Simulation summary

r²SCAN predicts that amorphous 63Nb2O5·37La2O3 (remark: a learned potential made the glass) has a static relative permittivity ε_r of 23.395.